Calculations on a surface Co atom (bonded to 9 Co, and to N and C of the adsorbate; 0.2 Å above the adsorbate-free surface's top heavy atom) beside the adsorbed product of the step NMe2* → MeN=CH2* + H* (earlier: NMe2 is adsorbed alone) on bare Co(0001) slab (surface concentration Γ = 1.19 nm⁻²) with r²SCAN+rVV10 (remark: the product may have lower forms) yield a smallest bonded Co–Co distance of 2.45 angstrom, an upper end of the Co–Co bond-length range of 2.52 angstrom, a length of the Co-N bond to the adsorbed species of 1.95 angstrom and a length of the Co-C bond to the adsorbed species of 2.06 angstrom.